* sanguite (potassium copper trichloride): r2SCAN meta-GGA electron mass (at 15° from [101]) 9.4 m_e, electron mass (along b) 16 m_e
* NaCr$_2$AmO$_8$ [I$\bar{4}$m2]: r2SCAN shifted to the HSE06 gap refractive index at long wavelengths 2.16, electronic permittivity 4.67, refractive index at 589 nm 2.32, birefringence at long wavelengths 0.124, birefringence at 589 nm 0.139, onset of direct absorption at 1 per μm 2.28 eV
* gamma-germanium nitride [Fd$\bar{3}$m]: r2SCAN + SOC valence spin splitting 0.00 meV, valence spin splitting coefficient α 0.00 eV Å, conduction spin splitting 0.00 meV, conduction spin splitting coefficient α 0.00 eV Å
* Fe4Al3Ge [P4/mmm]: r2SCAN meta-GGA net magnetic moment 0.00 μB/atom